MACE-MPA-0 (machine-learned potential) gives FeNiO2 in P4/mmm (-2.25% biaxial strain in the (001) plane, other dimensions held) a strain energy per atom of 14.96 meV per atom and an avg. in-plane stress (+ = tension) of -10.96 GPa.
PBE predicts that a nanosheet of ordered In0.75Ga0.25Te (on the lattice of In3GaSe4) (remark: doubtful) has an IP of 4.77 eV.
HSE06 predicts that a sheet of CrMoO6 (+1% biaxial strain in its plane) has a theoretical lowest direct bandgap of 2.822 eV.
LDA gives InAl2As2Sb in Imm2 a Hill shear modulus of 33.79 GPa and a modulus of elasticity (Hill average) of 85.93 GPa.